## PdPtAu2Cu2In2 (space group C222)
DFT (r2SCAN) results
bulk modulus B_0: 153 GPa

## Au4AgIn (space group C2/m)
hybrid DFT (HSE06) results
calculated E_g: 0.00 eV

## Au2SbSn (space group Pm)
DFT-PBEsol results
mean distance between the antimony site and the 7 closest atoms: 2.982 Å

## La4S4TeSe (space group C2/m)
HISS results
electron effective mass m*: 0.56 m0